Formula, Space group, Functional, Volume [Å³ per atom]
LaIr3Zn2, P6/mmm, r2SCAN, 17